compound & space group & theory & bulk elastic modulus [GPa] \\
\hline
MgS2 & #58 & r²SCAN & 66 \\
Al3Ga2P3Se3 & #25 & PBEsol & 56 \\